## initially clean Mo(100) with 1.3 S atoms added per nm², recoil ejection of Mo from the surface, kick along the outward normal to the Mo atom, which has 9 Mo-Mo and 1 Mo-S bonds to the surface and lies 1.42 Å below the highest atom, 0.79 nm² cell at 0 K
r²SCAN molecular dynamics results
remark: not checked against measurements; r2SCAN probably overstates the slab's magnetism
estimated outward kinetic energy Ek retained by the molybdenum atom after ejection by a recoil of 7.485 eV: 0.14 eV
estimated outward kinetic energy Ek retained by the molybdenum atom after ejection by a recoil of 7.897 eV: 0.54 eV
estimated outward kinetic energy Ek retained by the molybdenum atom after ejection by a recoil of 9.544 eV: 2.18 eV